Simulation summary

When dissociation of adsorbed CH₃CH(CH₃)C(CH₃)CH₃ into CH₃C(CH₃)C(CH₃)CH₃* and H* on Al-terminated RuAl(100) is calculated with harmonic transition-state theory on RPBE//rev-vdW-DF2, the log10(k1/s⁻¹), forward step, T = 200 °C is 3.5, the log10(k1/s⁻¹), forward step, T = 300 °C is 5.2, the log10(k1/s⁻¹), forward step, T = 400 °C is 6.5 and the log10 kb (s⁻¹ per site, unit coverages) at 300 °C is 9.2. When the conversion of Ta(NH)Cl* to Ta(HCl)N* on N-terminated ε-TaN(101̄1) is calculated with harmonic transition-state theory on r2SCAN+rVV10//rev-vdW-DF2 (remark: the same calculation in rev-vdW-DF2 missed its lab check on barriers; only an estimate, as no saddle converged), the log10(k1/s⁻¹), forward step, T = 200 °C is -15.8, the log10(k1/s⁻¹), forward step, T = 300 °C is -10.7, the log10(k1/s⁻¹), forward step, T = 400 °C is -7.1 and the log10 kb(300 °C) in s⁻¹, backward reaction is 10.4. When the reaction of adsorbed H₂O with adsorbed Cl to give adsorbed HCl and adsorbed OH on Rh(111) pre-covered with 6.0 Cl atoms per nm² (slab area 1.01 × 10⁻¹⁴ cm² per cell) is calculated with harmonic transition-state theory on optB88-vdW//rev-vdW-DF2 (remark: the same calculation in rev-vdW-DF2 missed its lab check on clean surfaces' barriers; the barrier may be too high, as the path starts above the reactants' lowest state), the base-10 logarithm of the per-site forward rate constant in s⁻¹ at 200 °C and unit coverages is -0.8, the base-10 logarithm of the per-site forward rate constant in s⁻¹ at 300 °C and unit coverages is 1.7, the base-10 logarithm of the per-site forward rate constant in s⁻¹ at 400 °C and unit coverages is 3.4 and the log10 kb (s⁻¹ per site, unit coverages) at 300 °C is 11.8. When the reaction Ti(CH3NCH2)(N(CH3)2)2(Cp)* → Ti(N(CH3)2)2(Cp)* + CH3NCH2* on Si-terminated C54-TiSi2(111) is calculated with harmonic transition-state theory on RPBE//rev-vdW-DF2, the log10(k1/s⁻¹), forward step, T = 200 °C is -6.5, the log10(k1/s⁻¹), forward step, T = 300 °C is -3.1, the log10(k1/s⁻¹), forward step, T = 400 °C is -0.7 and the log10 kb (s⁻¹ per site, unit coverages) at 300 °C is -3.9.